1. 0.25 ML O(fcc)/Ir(111)-(2×2), surface Ir atom (bonded to H and 9 Ir; 1.2 Å below the adsorbate-free surface's top heavy atom) beside reacted B2H6 (split into B2H4 (on Ir and O) and 2 × H (on Ir)), surface concentration Γ = 0.98 nm⁻²: r²SCAN+rVV10 (remark: other products may be lower) bond length d(Ir-H) 1.59 Å, Ir-Ir bond length (min) 2.69 Å, longest Ir-Ir bond distance 2.74 Å